{"compound": "a shorted capacitor of polar (Pca21) Hf0.5Zr0.5O2 (001) between O-ended IrO2(100) electrodes", "system": "8 cation planes thick, ordered alloy, rutile IrO2 strained to fit the film, abrupt single-domain model, polarization counted from cubic fluorite, with 1 O added for each outermost cation at its top interface", "method": "PBEsol on r²SCAN+rVV10 geometries", "remark": "not checked against measurements", "areal energy difference ΔE/A (polarised up minus polarised down) [J m⁻²]": -1.05}
{"compound": "a shorted capacitor of polar (Pca21) ZrO2 (001) between Mo(110) electrodes", "system": "8 cation planes thick, bcc Mo strained to fit the film, abrupt single-domain model, polarization counted from cubic fluorite, with 1/2 N added for each outermost cation at its top interface", "method": "PBEsol with a finer k-mesh on r²SCAN+rVV10 geometries", "remark": "not checked against measurements", "areal energy difference ΔE/A (polarised up minus polarised down) [J m⁻²]": 0.06}
{"compound": "short-circuited TiN(111)/Pca2_1-HfO2(001)/TiN(111) heterostructure with each electrode terminated by its Ti plane", "system": "8 cation planes thick, rock-salt TiN strained to fit the film, abrupt single-domain model, polarization counted from cubic fluorite, with 1 O removed for each outermost cation at its top interface", "method": "PBEsol on r²SCAN+rVV10 geometries", "remark": "not checked against measurements; an energy is sensitive to spin", "areal energy difference ΔE/A (polarised up minus polarised down) [J m⁻²]": -0.11}
{"compound": "short-circuited TiN(111)/Pca2_1-ZrO2(001)/TiN(111) heterostructure with each electrode terminated by its Ti plane", "system": "8 cation planes thick, rock-salt TiN strained to fit the film, abrupt single-domain model, polarization counted from cubic fluorite, with 1/2 O removed and 1/2 N added for each outermost cation at its top interface", "method": "RPBE on r²SCAN+rVV10 geometries", "remark": "not checked against measurements", "areal energy difference ΔE/A (polarised up minus polarised down) [J m⁻²]": -0.17}
{"compound": "a shorted capacitor of polar (Pca21) Hf0.5Zr0.5O2 (001) between O-ended RuO2(100) electrodes", "system": "8 cation planes thick, ordered alloy, rutile RuO2 strained to fit the film, abrupt single-domain model, polarization counted from cubic fluorite, with 1/2 O added for each outermost cation at its top interface", "method": "RPBE on r²SCAN+rVV10 geometries", "remark": "not checked against measurements", "areal energy difference ΔE/A (polarised up minus polarised down) [J m⁻²]": -0.57}
{"compound": "short-circuited TiN(111)/Pca2_1-Hf0.5Zr0.5O2(001)/TiN(111) heterostructure with each electrode terminated by its Ti plane", "system": "8 cation planes thick, ordered alloy, rock-salt TiN strained to fit the film, single domain, polarization counted from cubic fluorite, with Si in place of all the outermost cations at its top interface", "method": "PBEsol with a finer k-mesh on r²SCAN+rVV10 geometries", "remark": "not checked against measurements; an interface reacted", "areal energy difference ΔE/A (polarised up minus polarised down) [J m⁻²]": -0.04}
{"compound": "short-circuited Ru(0001)/Hf0.5Zr0.5O2(111)/Ru(0001) capacitor with a polar Pca2_1 film", "system": "6 cation planes thick, ordered alloy, hcp Ru strained to fit the film, abrupt single-domain model, polarization counted from cubic fluorite, with V in place of all the outermost cations and 1/2 O added for each outermost cation at its top interface", "method": "PBEsol with a finer k-mesh on r²SCAN+rVV10 geometries", "remark": "not checked against measurements", "areal energy difference ΔE/A (polarised up minus polarised down) [J m⁻²]": -0.46}